cesium rubidium gold arsenide (Cs3RbAu2As2) (Pm)
functional: r2SCAN+rVV10
Cs 5p orbital occupancy per atom: 6.0
mean energy of the filled cesium 5p states measured from the valence band edge: -9.90 eV
Rb 4p orbital occupancy per atom: 6.0
mean energy of the filled rubidium 4p states measured from the valence band edge: -12.61 eV
Au 5d orbital occupancy per atom: 9.7
mean energy of the filled gold 5d states measured from the valence band edge: -3.91 eV

CaRuBO5 (C2/c)
functional: r2SCAN
rate of change of the band gap with pressure: -1.6 meV/GPa
theoretical volumetric deformation potential of the energy gap: 0.26 eV
theoretical logarithmic volume derivative of the minimum direct bandgap: -0.15 eV
log-log slope of magnetic moment versus volume: 0.37
bulk modulus: 165 GPa

Ti6RuRh5 intermetallic (Immm)
functional: r2SCAN
DOS at the Fermi level: 0.84 per eV per atom

Ti3FeCu2Al3 (P-62m)
functional: r2SCAN
average volume of titanium atoms by Bader partitioning: 11.0 Å^3
average volume of iron atoms by Bader partitioning: 18.6 Å^3
average volume of copper atoms by Bader partitioning: 19.1 Å^3
average volume of aluminum atoms by Bader partitioning: 13.2 Å^3

ScPdPtIn intermetallic (F-43m)
functional: r2SCAN
average Bader charge of Sc: 1.67 e
average Bader charge of Pd: -0.78 e
average Bader charge of Pt: -1.44 e
average Bader charge of In: 0.55 e

ScMg5Au6 (Immm)
functional: r2SCAN
average Bader charge of Sc: 1.67 e
average Bader charge of Mg: 1.62 e
average Bader charge of Au: -1.63 e

magnesium iron oxide (MgFeO3) (R-3)
functional: r2SCAN+U shifted to the HSE06 gap
no(589 nm): 3.78
refractive index nc at 589 nm: 3.10

bismuth aluminum oxide (Bi3Al5O12) (Ia-3d)
functional: HSE06
theoretical bandgap: 4.4 eV

AgBr5I (P-1)
functional: r2SCAN+rVV10
principal EFG component Vzz at the I site: -152 ×10²¹ V/m²
asymmetry parameter η of the I EFG tensor: 0.02
I quadrupolar coupling constant CQ (absolute value): 2525 MHz
highest nuclear quadrupole resonance frequency of iodine: 757 MHz

Zr2NiCu3Al2 intermetallic (P3m1)
functional: r2SCAN
Al 3p orbital occupancy per atom: 2.6
occupied Al 3p band center relative to the Fermi level: -2.97 eV

Ni2RhPt (P4/mmm)
functional: r2SCAN
distance between the nearest nickel and platinum atoms: 2.60 Å
distance between the nearest nickel and rhodium atoms: 2.60 Å

lead thiohypodiphosphate (P21/c)
functional: r2SCAN
effective mass of holes in the b direction: 1.5 mₑ
m*h (5° off [10−1]): 2.3 mₑ
hole effective mass at 25° from the a* axis: 2.4 mₑ

Cl8H2TaTl (P-1)
functional: r2SCAN+rVV10
Cl 3p orbital occupancy per atom: 5.3
mean energy of the filled chlorine 3p states measured from the valence band edge: -1.77 eV

titanium tin oxide (TiSn4O10) (P-1)
functional: HSE06
theoretical lowest direct bandgap: 3.70 eV
theoretical band gap including spin-orbit coupling: 3.71 eV
theoretical min. direct gap (incl. SOC): 3.71 eV

BrF2K (R-3m)
functional: r2SCAN
average volume of potassium atoms by Bader partitioning: 20.8 Å^3
average volume of bromine atoms by Bader partitioning: 37.5 Å^3
average volume of fluorine atoms by Bader partitioning: 16.2 Å^3

Mo8Cr intermetallic (I4/mmm)
functional: r2SCAN
ρλ figure of merit along the worst transport axis: 12.9 ×10⁻¹⁶ Ω m²

12L-perovskite Ba4GdIr3O12
functional: r2SCAN
distance between the nearest iridium and oxygen atoms: 1.93 Å
distance between the nearest gadolinium and oxygen atoms: 2.23 Å
distance between the nearest barium and oxygen atoms: 2.78 Å

6H-perovskite Ba3LiO9Os2
functional: r2SCAN
DOS at the Fermi level: 0.30 per eV per atom

thallium copper manganese selenide (TlCuMnSe2) (I-4m2)
functional: r2SCAN
distance between the nearest copper and selenium atoms: 2.52 Å
distance between the nearest manganese and selenium atoms: 2.52 Å
distance between the nearest thallium and selenium atoms: 3.49 Å

Cs2Li4BiAs (Pmm2)
functional: r2SCAN+rVV10
As quadrupolar coupling constant CQ (absolute value): 30.7 MHz
highest nuclear quadrupole resonance frequency of arsenic: 15.7 MHz

manganese ruthenium silicide (MnRu6Si5) (Cmmm)
functional: r2SCAN
Mn 3d orbital occupancy per atom: 5.6
occupied Mn 3d band center relative to the Fermi level: -3.05 eV
Ru 4d orbital occupancy per atom: 7.6
occupied Ru 4d band center relative to the Fermi level: -3.28 eV
Si 3p orbital occupancy per atom: 2.6
occupied Si 3p band center relative to the Fermi level: -5.24 eV

CaMgGa2 intermetallic (P4/mmm)
functional: r2SCAN
calcium 3d density of states at the Fermi energy per eV per calcium atom: 0.21
gallium 4s density of states at the Fermi energy per eV per gallium atom: 0.052
gallium 4p density of states at the Fermi energy per eV per gallium atom: 0.34

CrO24P6V3 (R3)
functional: r2SCAN+U
shear modulus μ: 46.6 GPa
Young's modulus of elasticity: 112 GPa
Poisson's ratio ν: 0.21
mass per unit volume: 3.01 g cm⁻³
bulk modulus: 63.2 GPa
elastic anisotropy index Aᵁ: 0.70

Mg3PdSn intermetallic (Pmma)
functional: r2SCAN
shear modulus μ: 24.3 GPa
Young's modulus of elasticity: 64.0 GPa
Poisson's ratio ν: 0.32
mass per unit volume: 4.80 g cm⁻³
bulk modulus: 57.0 GPa
elastic anisotropy index Aᵁ: 0.88